Simulation summary

N2O on unpassivated, bare Ti(0001), molecularly adsorbed at 0.84 per nm² | r2SCAN+rVV10 (remark: the slab's magnetism is unchecked; the slab's magnetism is probably much exaggerated; at best metastable, as a reacted form is lower in r2SCAN+rVV10) | ΔΦ: 0.38 eV | absolute value of the Hirshfeld magnetic moment on the adsorbate: 0.04 Bohr magnetons